crystal & symmetry & functional & magnetic moment [μB/atom] \\
\hline
Ti3MoGa2 & Cmmm & r2SCAN meta-GGA & 0.00 \\
magnesium antimonate & P-31m & r2SCAN meta-GGA & 0.00 \\
TlCa7Ag16Se16 & P-3m1 & r²SCANh & 0.01 \\
manganese cobalt silicide Mn3Co4Si & R-3m & r2SCAN meta-GGA & 1.62 \\
tantalum iron germanide TaFeGe & P-62m & r2SCAN meta-GGA & 0.00 \\
hafnium cobalt telluride Hf5Co2Te2 & Cmcm & r2SCAN meta-GGA & 0.00 \\
yttrium iridium boride YIr3B2 & P6/mmm & DFT-LDA & 0.00 \\
Th2SbN2 & I4/mmm & r2SCAN meta-GGA & 0.00 \\